* elementary step cyclo[C(CH2CH3)(SiH2)CHCHCHCH]* → C5H4Et* + SiH2* on CsCl-type RuSi(110) (Ru/Si termination): optB88-vdW//rev-vdW-DF2 (remark: not checked against measurements) reaction energy (each species adsorbed separately) 0.26 eV
* NiAs-type NiBi (space group #194), r2SCAN structure: LAK ballistic conductance per area (across the (0001) plane) 0.804 ×10¹⁵ S/m², ballistic conductance per area (across the (10-10) plane) 0.834 ×10¹⁵ S/m², ballistic conductance per area (across the (11-20) plane) 0.855 ×10¹⁵ S/m², ballistic conductance per area (across the (10-11) plane) 0.811 ×10¹⁵ S/m²
* Nb(110) at a terrace loading of 3.3 Cl/nm², etch step *NbO + *Cl → NbOCl(g) (the Nb is an adatom, and takes Cl from the terrace), 1.23 nm² cell: RPBE//r2SCAN+rVV10 (remark: not checked against measurements; its electronic state is in doubt) reaction energy (to the adsorbed products, before desorption) 0.22 eV, reaction energy (to the adsorbed product in its lowest form found) -0.12 eV
* the reaction TiBr4* + AlCl2* → AlBrCl2* + TiBr3* on Al-terminated γ-TiAl(110): RPBE//rev-vdW-DF2 activation barrier from the separately adsorbed reactants 0.51 eV